Calculated properties

ωB97M-V//ωB97X-D3(BJ) predicts that the gas-phase dissociation MnCpF⁻ → MnCp⁻ + F (remark: not checked against measurements; a ground state's spin is unsure; the ion may have a lower form) has a dissociation energy D_0 of 4.95 eV.

ωB97M-V//ωB97X-D3(BJ) predicts that the gas-phase dissociation SnMeCl2⁺ → SnCl2⁺ + CH3 (remark: not checked against measurements) has a dissociation energy D_0 of 3.13 eV.

ωB97M-V//ωB97X-D3(BJ) gives the gas-phase dissociation WCl5(OEt)⁻ → WCl4(OEt)⁻ + Cl (remark: not checked against measurements; far from the other functionals) a dissociation energy D_0 of 3.10 eV.

ωB97M-V//ωB97X-D3(BJ) gives the SiH3⁻ + ZrCl3 fragmentation channel of gas-phase Zr(SiH3)Cl3⁻ (remark: not checked against measurements) a dissociation energy D_0 of 2.78 eV.

ωB97M-V//ωB97X-D3(BJ) gives the gas-phase dissociation BH3(thf)⁺ → BH3 + THF⁺ (thf: tetrahydrofuran) (remark: not checked against measurements) a dissociation energy D_0 of 1.52 eV.

ωB97M-V//ωB97X-D3(BJ) gives the gas-phase dissociation GaH(OtBu)⁺ → GaH + OtBu⁺ (rearranged) (remark: not checked against measurements) a dissociation energy D_0 of 1.47 eV.

ωB97M-V//ωB97X-D3(BJ) gives the gas-phase dissociation TeH(vinyl)⁺ → TeH⁺ + C2H3 (remark: not checked against measurements) a dissociation energy D_0 of 3.44 eV.

ωB97M-V//ωB97X-D3(BJ) gives the reaction Ga(SiH3)2⁺(g) → Ga(SiH3)⁺(g) + SiH3(g) (remark: not checked against measurements) a dissociation energy D_0 of 2.66 eV.

ωB97M-V//ωB97X-D3(BJ) gives the gas-phase dissociation SnMe3(OCH2CF3)⁺ → SnMe2(OCH2CF3) + CH3⁺ (remark: not checked against measurements) a dissociation energy D_0 of 3.84 eV.

ωB97M-V//ωB97X-D3(BJ) gives the gas-phase dissociation BH3(OMe2)⁻ (in loosely held pieces) → BH2(OMe2) + H⁻ (remark: not checked against measurements; the ion is at best metastable; a dipole-bound anion wouldn't show in this basis) a dissociation energy D_0 of 3.11 eV.

ωB97M-V//ωB97X-D3(BJ) predicts that the gas-phase dissociation SH(NEt2)⁺ → S(NEt2) + H⁺ (remark: not checked against measurements) has a dissociation energy D_0 of 8.80 eV.

ωB97M-V//ωB97X-D3(BJ) gives the gas-phase dissociation SiH(NHtBu)⁻ → Si(NHtBu) + H⁻ (remark: not checked against measurements; more diffuse functions might bind the anion more; the ion is at best metastable) a dissociation energy D_0 of 2.41 eV.

ωB97M-V//ωB97X-D3(BJ) predicts that the gas-phase dissociation YH(OMe)2⁺ (rearranged) → YH(OMe)⁺ + OCH3 (remark: not checked against measurements) has a dissociation energy D_0 of 3.22 eV.

ωB97M-V//ωB97X-D3(BJ) gives the gas-phase reaction IrBr2⁻ → IrBr⁻ + Br (remark: not checked against measurements; a ground state's spin is unsure) a dissociation energy D_0 of 4.62 eV.

ωB97M-V//ωB97X-D3(BJ) gives gas-phase fragmentation of the RhBr(CO)2⁻ anion to Br⁻ and neutral Rh(CO)2 (remark: not checked against measurements) a dissociation energy D_0 of 2.12 eV.

ωB97M-V//ωB97X-D3(BJ) gives the reaction IrCl(PF3)⁺(g) → IrCl⁺(g) + PF3(g) (remark: not checked against measurements) a dissociation energy D_0 of 2.43 eV.

ωB97M-V//ωB97X-D3(BJ) predicts that the gas-phase dissociation V(OiPr)2⁻ → V(OiPr) + OiPr⁻ (remark: not checked against measurements) has a dissociation energy D_0 of 3.52 eV.

ωB97M-V//ωB97X-D3(BJ) gives the gas-phase dissociation TiCpF3⁺ → TiCpF2⁺ + F (remark: not checked against measurements) a dissociation energy D_0 of 3.62 eV.

ωB97M-V//ωB97X-D3(BJ) gives the gas-phase dissociation TaO(NH2)3⁻ → Ta(NH2)3 + O⁻ (remark: not checked against measurements; the ion is at best metastable; a dipole-bound anion wouldn't show in this basis) a dissociation energy D_0 of 6.50 eV.

ωB97M-V//ωB97X-D3(BJ) predicts that the gas-phase dissociation LaCl2(NHMe)⁻ → LaCl2⁻ + NHMe (remark: not checked against measurements) has a dissociation energy D_0 of 3.53 eV.

ωB97M-V//ωB97X-D3(BJ) gives the gas-phase dissociation ZnH(NMe2)⁻ → Zn(NMe2)⁻ + H (remark: not checked against measurements; the ion is at best metastable) a dissociation energy D_0 of 1.85 eV.

ωB97M-V//ωB97X-D3(BJ) gives the gas-phase dissociation CoCp(NH3)⁺ → Co(NH3)⁺ + Cp (remark: not checked against measurements; an electronic state is unsure) a dissociation energy D_0 of 3.54 eV.

ωB97M-V//ωB97X-D3(BJ) predicts that the gas-phase dissociation Ir(chd)⁻ → Ir⁻ + chd (chd: 1,3-cyclohexadiene) (remark: not checked against measurements) has a dissociation energy D_0 of 1.38 eV.

ωB97M-V//ωB97X-D3(BJ) predicts that the gas-phase dissociation Ta(NtBu)H2⁺ → TaH2 + NtBu⁺ (rearranged) (remark: not checked against measurements; unsure, as CCSD(T) disagrees; a ground state's spin is unsure) has a dissociation energy D_0 of 5.31 eV.

ωB97M-V//ωB97X-D3(BJ) predicts that the dissociation of gas-phase Zn(OSiH3)⁻ into Zn and SiH3O⁻ (remark: not checked against measurements) has a dissociation energy D_0 of 0.95 eV.

ωB97M-V//ωB97X-D3(BJ) gives gas-phase cleavage of the parent ion HfO(OH)⁺ into the fragment ion Hf(OH)⁺ and atomic O (remark: not checked against measurements; spin-contaminated) a dissociation energy D_0 of 6.36 eV.

ωB97M-V//ωB97X-D3(BJ) gives gas-phase fragmentation of the CFBrI⁻ anion to I⁻ and neutral CFBr (remark: not checked against measurements) a dissociation energy D_0 of 0.66 eV.

ωB97M-V//ωB97X-D3(BJ) gives the gas-phase dissociation TiH(NHMe)3⁻ → Ti(NHMe)3 + H⁻ (remark: not checked against measurements) a dissociation energy D_0 of 2.38 eV.

ωB97M-V//ωB97X-D3(BJ) gives the gas-phase reaction CoBr(CO)2⁻ → Co(CO)2⁻ + Br (remark: not checked against measurements; unsure, as CCSD(T) disagrees; spin-contaminated; a ground state's spin is unsure) a dissociation energy D_0 of 4.23 eV.

ωB97M-V//ωB97X-D3(BJ) predicts that the gas-phase dissociation 1,3,5-C6H3F3⁺ → C6H2F3 (SMILES Fc1[c]c(F)cc(F)c1) + H⁺ (parent molecule: 1,3,5-trifluorobenzene) (remark: not checked against measurements) has a dissociation energy D_0 of 9.12 eV.

ωB97M-V//ωB97X-D3(BJ) predicts that the reaction Ni(PF3)2⁺(g) → Ni(PF3)⁺(g) + PF3(g) (remark: not checked against measurements; the double hybrid and the other functionals disagree) has a dissociation energy D_0 of 1.37 eV.

ωB97M-V//ωB97X-D3(BJ) gives the gas-phase dissociation GeH2(NHMe2)⁻ (in loosely held pieces) → GeH(NHMe2)⁻ (as loosely held pieces) + H (remark: not checked against measurements) a dissociation energy D_0 of 2.88 eV.